Calculated properties

| formula | system | functional | remark | result |
|---|---|---|---|---|
| amorphous SiO2 with 4.1 OH per nm² | HfCl4 adsorbed on a full inhibitor layer of (3-aminopropyl)triethoxysilane (bound by APTES + H* → SiC7H18NO2* + C2H6O; 1.4 per nm²), 1.45 nm² cell | transition-state theory on rev-vdW-DF2//r²SCAN+rVV10 | not checked against measurements; one patch of a glass that a learned potential made; the slab has a lower form; with estimated vibrations | Arrhenius activation energy of molecular desorption at 250 °C 0.64 eV; log10 of the rate constant for non-dissociative desorption in s⁻¹ at 150 °C 10.3; log10 of the rate constant for non-dissociative desorption in s⁻¹ at 250 °C 11.8; log10 of the rate constant for non-dissociative desorption in s⁻¹ at 350 °C 12.8 |
| clean Mo(110) | bis(ethylcyclopentadienyl)ruthenium adsorbed on a full inhibitor layer of aniline (bound by aniline → C6H6N* + ½ H2; 2.6 per nm²), less one molecule per cell,, supercell area of 1.54 nm² | transition-state theory on optB88-vdW//r²SCAN+rVV10 | not checked against measurements; with estimated vibrations | Arrhenius activation energy of molecular desorption at 250 °C 1.15 eV; log10 of the rate constant for non-dissociative desorption in s⁻¹ at 150 °C 4.7; log10 of the rate constant for non-dissociative desorption in s⁻¹ at 250 °C 7.3; log10 of the rate constant for non-dissociative desorption in s⁻¹ at 350 °C 9.1 |
| clean Ru(0001) | (tert-butylimido)tris(dimethylamido)tantalum adsorbed, supercell area of 1.01 nm² | transition-state theory on r²SCAN+rVV10 | crowded by its periodic images | Arrhenius activation energy of molecular desorption at 250 °C 4.04 eV; log10 of the pre-exponential factor for molecular desorption in s⁻¹ at 250 °C 23.7; log10 of the rate constant for non-dissociative desorption in s⁻¹ at 150 °C -24.5; log10 of the rate constant for non-dissociative desorption in s⁻¹ at 250 °C -15.2; log10 of the rate constant for non-dissociative desorption in s⁻¹ at 350 °C -9.0; log10 of the rate constant for non-dissociative desorption in s⁻¹ at 450 °C -4.5 |
| a-Si3N4 with 4.3 NH2/nm² and 4.3 NH/nm² | bis(cyclopentadienyl)dimethylhafnium adsorbed on a full inhibitor layer of acetylacetone (enol) (bound by Hacac + NH2* → C5H7O2* + NH3; 3.4 per nm²), less one molecule per cell,, supercell area of 1.16 nm² | transition-state theory on optB88-vdW//r²SCAN+rVV10 | not checked against measurements; one patch of a glass that a learned potential made; the slab has a lower form; with estimated vibrations | Arrhenius activation energy of molecular desorption at 250 °C 0.92 eV; log10 of the rate constant for non-dissociative desorption in s⁻¹ at 150 °C 6.8; log10 of the rate constant for non-dissociative desorption in s⁻¹ at 250 °C 8.9; log10 of the rate constant for non-dissociative desorption in s⁻¹ at 350 °C 10.4 |